DFT results

With r2SCAN+rVV10, we obtain for trigonal MgO$_{2}$H$_{2}$(0001) on cubic GaN(110), fit 3 a work of separation W$_{sep}$ of 0.835 J m-2, a shortest interatomic distance across the interface of 1.52 Å and a dipole-induced potential shift at the interface of -3.10 eV.

Calculations on cubic CaF$_{2}$(110) on hexagonal ZnO(11$\bar{2}$0), fit 3 with r2SCAN+rVV10 yield a work of separation W$_{sep}$ of 0.748 J m-2, a shortest interatomic distance across the interface of 2.00 Å and a dipole-induced potential shift at the interface of -1.19 eV.

With r2SCAN+rVV10, we obtain for cubic ZnTe(110) on orthorhombic SrGd$_{2}$O$_{4}$(001) a work of separation W$_{sep}$ of 0.525 J m-2, a shortest interatomic distance across the interface of 1.93 Å and a dipole-induced potential shift at the interface of 0.948 eV.

With r2SCAN+rVV10, we obtain for tetragonal In(101) on tetragonal LaOCl(001) (remark: this method failed a lab check: work of separation) a work of separation W$_{sep}$ of 0.260 J m-2.